Simulation summary

crystal  space group  theory  result
Pt9CoMg2  P4/mmm, tetragonal  r²SCAN  density of states at the Fermi level with spin-orbit coupling 0.79 per eV per atom; atomization energy per atom with SOC 4.97 eV per atom
FeBa2O4  I4/mmm, tetragonal  r²SCAN+U  volume-normalized absorption cross section of a small nanosphere in water (400–700 nm) 9.4 μm²/μm³; volume-normalized absorption cross section of a small nanosphere in water (700–1350 nm) 10 μm²/μm³
ordered Rb0.5K1.5AuBi  Pm, monoclinic  r²SCAN+rVV10  electron effective mass along b 0.20 m₀; electron effective mass at 8° from the normal to the bc plane 0.60 m₀; electron effective mass at 8° from the c axis 0.68 m₀
Ag2Pd6Ni  Fmmm, orthorhombic  r²SCAN  plasma energy 5.55 eV; rms band velocity at the Fermi level 5.61 ×10⁵ m/s; electrical resistivity times electron MFP 10.4 ×10⁻¹⁶ Ω m²; ħω_p,min 5.07 eV; maximum plasma frequency 5.85 eV; ρλ product along the best axis 9.35 ×10⁻¹⁶ Ω m²
C16H28Cu4I4N4O2S2  P-1, triclinic  r²SCAN+rVV10 shifted to the HSE06 gap  optical absorption edge at 1 μm⁻¹ (direct transitions only) 4.16 eV; calculated absorption onset relative to the band gap 0.01 eV; optical absorption edge at 10 μm⁻¹ (direct transitions only) 4.78 eV; linear absorption coefficient (direct transitions, 589 nm) 0.00 per μm; maximum theoretical PV efficiency for a 0.5-micrometer-thick absorber (direct absorption only) 0.0 %
Ni4Cu3YO12  Im-3, cubic  r²SCAN+U  principal component of the electric field gradient at the yttrium site 0.00 ×10²¹ V/m²; principal component of the electric field gradient at the copper site -12.0 ×10²¹ V/m²; Cu-site field-gradient asymmetry parameter 0.28; abs(CQ) for Cu 63.6 MHz; highest-frequency Cu NQR line 32.2 MHz; principal component of the electric field gradient at the nickel site -1.44 ×10²¹ V/m²
Ag2MnF6  C2/m  r²SCAN+U shifted to the HSE06 gap  optical absorption edge at 1 μm⁻¹ (direct transitions only) 2.99 eV; calculated absorption onset relative to the band gap 0.20 eV; optical absorption edge at 10 μm⁻¹ (direct transitions only) 3.11 eV; linear absorption coefficient (direct transitions, 589 nm) 0.00 per μm; maximum theoretical PV efficiency for a 0.5-micrometer-thick absorber (direct absorption only) 4.5 %
Au2AgBa  R-3m, rhombohedral  r²SCAN  average Bader volume of Ba 27.5 Å3; average Bader volume of Ag 22.1 Å3; average Bader volume of Au 28.1 Å3
Sn4HfSc  Amm2, orthorhombic  r²SCAN  3d orbital population per Sc atom (occupied states) 2.0; occupied Sc 3d band centre relative to EF -1.73 eV; 5d orbital population per Hf atom (occupied states) 3.2; occupied Hf 5d band centre relative to EF -2.31 eV; 5s orbital population per Sn atom (occupied states) 1.4; occupied Sn 5s band centre relative to EF -7.53 eV
sanguite (CuKCl3)  P2_1/c, monoclinic  r²SCAN  calculated lowest direct bandgap 1.32 eV
MoAg2Cl6  P-1, triclinic  HSE06  max. abs. magnetic moment per Mo atom (within atomic spheres) 1.39 μ_B
Pd3AgGa2  P4/mmm  r²SCAN  average Bader volume of Pd 16.7 Å3; average Bader volume of Ag 16.7 Å3; average Bader volume of Ga 11.6 Å3
TaZrO4  P2_1/c, monoclinic  r²SCAN  average Bader volume of Zr 10.7 Å3; average Bader volume of Ta 9.9 Å3; average Bader volume of O 13.4 Å3
FeNb3  Pm-3n, cubic  r²SCAN  CIELAB lightness 86; a* 1; colour coordinate b* 4; C* 4
PtAu2Sn2Bi2  C2/m  r²SCAN  N_5d(EF) of Pt in states/(eV·Pt atom) 0.20; N_5d(EF) of Au in states/(eV·Au atom) 0.085; N_5s(EF) of Sn in states/(eV·Sn atom) 0.073; N_5p(EF) of Sn in states/(eV·Sn atom) 0.39; N_6s(EF) of Bi in states/(eV·Bi atom) 0.031; N_6p(EF) of Bi in states/(eV·Bi atom) 0.39
PdBa3Te2O9  P-3m1, trigonal  r²SCAN  net magnetization 0.00 μB/atom
GaPt3Fe  C2/c, monoclinic  r²SCAN  density of states at the Fermi level 0.41 per eV per atom
Ga3Cu12Si  P4/mmm, tetragonal  r²SCAN  incompressibility 153 GPa
Fe4Y3SrO12  Pm, monoclinic  r²SCAN+U  stiffness coefficient c11 294 GPa; stiffness coefficient c12 123 GPa; stiffness coefficient c13 138 GPa; stiffness coefficient c22 305 GPa; stiffness coefficient c23 122 GPa; stiffness coefficient c33 275 GPa
Cu2AgCsI4  I222, orthorhombic  r²SCAN + spin-orbit coupling  r2SCAN+SOC band gap 2.64 eV
Zr6C2N  P42/mnm  r²SCAN  average QTAIM charge of Zr 1.14 e; average QTAIM charge of C -2.41 e; average QTAIM charge of N -2.03 e
Zn8TeSe7  F-43m  r²SCAN  G-modulus 29.2 GPa; Young's modulus 75.9 GPa; Poisson's ratio 0.30; crystal density 5.33 g/cm³; hydrostatic bulk modulus 62.6 GPa; universal anisotropic index 0.79
Tl5Nb2Cl12  C2/m  r²SCAN+rVV10  energy above the convex hull 94 meV atom⁻¹; cohesive energy 3.51 eV per atom; crystal density 5.02 g/cm³; formation energy with SOC -1.302 eV per atom
Rh5La7  C2/m, monoclinic  r²SCAN  nearest-neighbour La–Rh distance 2.85 Å